DFT results

LAK predicts that MoTaCN (P31m) has a density of states within about 0.4 eV of the Fermi level of 0.168 states/eV per atom. DFT (r2SCAN) gives Ta₅Pt (Cmmm) a volume of 17.4 Å³/atom.